Ca4Bi2Te (space group I-42d); HSE06; optical permittivity ε_opt 9.49; refractive index 3.08; birefringence 0.013; sub-bandgap reflectance 0.260; electronic polarizability 38.4 Å³ per formula unit
BiSbS3 (space group Pnma); HSE06; optical permittivity ε_opt 11.0; refractive index 3.31; birefringence 0.664; sub-bandgap reflectance 0.287; electronic polarizability 22.7 Å³ per formula unit
Sr3IrO6 (space group P21/c); r²SCAN and HSE06; optical permittivity ε_opt 4.59; lattice contribution to the static dielectric constant 11.6; refractive index 2.14; birefringence 0.048; sub-bandgap reflectance 0.132; electronic polarizability 19.1 Å³ per formula unit
Sr2GeS4 (space group P2_1/m); r²SCAN and r²SCAN+rVV10 (remark: has imaginary modes); optical permittivity ε_opt 4.64; refractive index 2.15; birefringence 0.016; sub-bandgap reflectance 0.134; electronic polarizability 22.7 Å³ per formula unit; highest polar LO phonon frequency 438 cm^-1
lithium thiogermanate (space group Pnma); r2SCAN; optical permittivity ε_opt 4.05; lattice contribution to the static dielectric constant 7.41; refractive index 2.01; birefringence 0.123; sub-bandgap reflectance 0.113; electronic polarizability 20.2 Å³ per formula unit
CaCuN (space group P4_2/mmc); HSE06; optical permittivity ε_opt 7.17; refractive index 2.68; birefringence 0.257; sub-bandgap reflectance 0.208; electronic polarizability 7.30 Å³ per formula unit
LaNiBi (space group F-43m); r2SCAN; optical permittivity ε_opt 20.7; lattice contribution to the static dielectric constant 3.36; refractive index 4.55; birefringence 0.000; sub-bandgap reflectance 0.409; electronic polarizability 15.6 Å³ per formula unit
zirconium trisulfide (space group Cmcm); r²SCAN and r²SCAN+rVV10; optical permittivity ε_opt 6.78; lattice contribution to the static dielectric constant 3.10; refractive index 2.60; birefringence 0.587; sub-bandgap reflectance 0.198; electronic polarizability 13.4 Å³ per formula unit